Calculated properties

Crystal; Space group; System; Method; Remark; ⁹⁵Mo principal hyperfine coupling constant of smallest magnitude [MHz]; Intermediate-magnitude principal value of the ⁹⁵Mo hyperfine tensor [MHz]; ⁹⁵Mo HFC tensor principal component (largest in magnitude) [MHz]; Core spin-polarisation contribution to A_iso(⁹⁵Mo) [MHz]
monoclinic ZrO2; P21/c; Mo on Zr's site, charge -1, spin 3/2, about C1 symmetry, nucleus: Mo with 6 O at 2.03 to 2.25 Å, part of the defect and with the most spin; HSE06 hybrid DFT; "transition-metal guests' couplings missed their lab check; the orbital term is left out, and may be large"; 89.0; 93.6; 96.9; 17.0
alpha-alumina; -; molybdenum atom occupying an aluminum lattice site (Mo(Al)), charge +2, spin 1/2, about C1 symmetry, nucleus: Mo with 6 O at 1.81 to 2.02 Å, part of the defect and with the most spin; HSE06 hybrid DFT; "transition-metal guests' couplings missed their lab check; the orbital term is left out, and may be large"; 48.2; 58.6; 162; 19.1